Q: What does hybrid DFT (HSE06) give for a (11-20) thin film of platinum palladium telluride Pt2PdTe6 (approximately 10 Å in thickness, {10-10}-oriented in the parent hexagonal frame, sulfur in place of the outermost tellurium)?
A: The DOS near EF (about ±0.2 eV) is 0.303 states/eV per atom.

Q: What does optB86b-vdW give for a (001) film of La3Pt3P2 (about 8 Å thick (on the ordered crystal's own axes), with Pd for the outermost Pt)?
A: The DOS near EF (about ±0.2 eV) is 0.542 states/eV per atom.

Task: estimate the hybrid DFT (HSE06) result for a tetragonal intermetallic Y2PdGa(110) slab (space group P4/mmm) (12.4 Å thick film) (remark: doubtful: it includes the strain energy of another functional's geometry).
Answer: surface energy 1.1 J/m²

Q: What does hybrid DFT (HSE06) give for tetragonal CaAg2GeSi (space group I4mm)?
A: The DOS near EF (about ±0.4 eV) is 0.264 states/eV per atom.

Q: What does PET-OMAD-S (machine-learned potential) give for trigonal hafnium indium gallium nitride Hf6InGaN (space group P3m1)?
A: The formation energy is -0.6 eV/atom.

Q: What does DFT (LDA) give for neutral oxygen at an interstitial site (O_{i}) in monoclinic dicesium manganese tetrachloride (space group C2/m) (simulation box of 28 atoms)?
A: The calculated maximum gap around the Fermi energy is 1.606 eV and the calculated HOMO-LUMO gap is 1.606 eV.

Q: What does r2SCAN+D3(BJ) give for iodine replacing tellurium (ITe) (site 1 of 2) in tetragonal LaYCu2O2Te2 (space group P4mm) (substitution level 1/8)?
A: The substitution energy E_sub is 0.6 eV.

Task: estimate the DFT (r2SCAN) result for mercury replacing zinc (HgZn) in monoclinic Cu2ZnGeSTe3 (space group Cm) (substitution level 1/4).
Answer: DOS near EF (about ±0.4 eV) 0.114 states/eV per atom

Task: estimate the DFT-PBEsol result for germanium replacing indium (GeIn) in CuAu-ordered copper indium disulfide (substitution level 1/8) (remark: doubtful).
Answer: substitution energy E_sub 1.3 eV

Task: estimate the PET-OMat-S (machine-learned potential) result for orthorhombic platinum nickel germanide Pt5NiGe3 (space group Amm2).
Answer: volume per atom 15 A^3/atom

Task: estimate the DFT (r2SCAN) result for a tetragonal Zr4CN3(110) slab (space group P4/mmm) (9.2 Å thick film).
Answer: average nearest-neighbor distance 2.203 Å, separation of the film's two opposite outermost atomic planes 7.112 Å and shortest interatomic contact 2.080 Å

Task: estimate the hybrid DFT (HSE06) result for a hexagonal intermetallic Ba2Pt3Zn6(10-10) slab (space group P-62m) (6.8 Å thick film).
Answer: calculated band gap 0.0 eV

Q: What does rev-vdW-DF2 give for a neutral selenium vacancy (VSe) (site 2 of 3) in monoclinic arsenic(III) selenide (space group C2/m) (simulation box of 30 atoms) (remark: doubtful: the cell's symmetry or starting geometry may have kept it from a lower structure)?
A: The calculated maximum gap around the Fermi energy is 0.313 eV and the calculated HOMO-LUMO gap is 0.313 eV.
In the lab, undoped As2Se3 (amorphous) shows an optical gap of 1.76 eV (298 K, Tauc gap).

Task: estimate the MACE-MPA-0 (machine-learned potential) result for a neutral strontium vacancy (VSr) in trigonal strontium osmium oxide Sr2OsO6 (space group P-3) (27-atom host supercell, chemical potentials taken from the elemental phases).
Answer: E_form 6.9 eV

Task: estimate the DFT (r2SCAN) result for the (100) surface of Au3InSb2 (space group I4/mmm) (7.9 Å film).
Answer: calculated band gap 0.0 eV

Q: What does MS0 give for barium replacing calcium (BaCa) in rhombohedral intermetallic Ca2Rh3Pt (space group R-3m) (substitution level 1/8)?
A: The DOS near EF (about ±0.4 eV) is 0.744 states/eV per atom.